First-principles data

[the study of a defect in HSE06 (on r2SCAN+rVV10's structures)] orthorhombic GeSi2Se6 [Ibam], As_Ge: dopant donor level below the CBM (HSE06) = 1.35 eV, acceptor transition level of the defect above the valence band maximum (HSE06) = 1.49 eV, deepest defect transition level measured from the nearer of the VBM and CBM (HSE06) = 0.93 eV
[the study of a defect in HSE06 (on r2SCAN's structures)] orthorhombic Cd3SbO4(BO3) [Pna21], F_O: dopant donor level below the CBM (HSE06) = 0.20 eV, acceptor transition level of the defect above the valence band maximum (HSE06) = 2.43 eV, deepest defect transition level measured from the nearer of the VBM and CBM (HSE06) = 0.20 eV
[the study of a defect in HSE06 (with r2SCAN's lattice and size correction)] ErBiO3 [Ibca], Zr on Er's site (remark: 4f levels left out): dopant donor level below the CBM (HSE06) = 0.80 eV, acceptor transition level of the defect above the valence band maximum (HSE06) = 2.38 eV, deepest defect transition level measured from the nearer of the VBM and CBM (HSE06) = 0.80 eV
[the study of a defect in HSE06 (on r2SCAN+rVV10's structures)] CsZr2Cl9 [P2/c], Nb on Zr's site: dopant donor level below the CBM (HSE06) = 2.45 eV, acceptor transition level of the defect above the valence band maximum (HSE06) = 4.25 eV, deepest defect transition level measured from the nearer of the VBM and CBM (HSE06) = 2.28 eV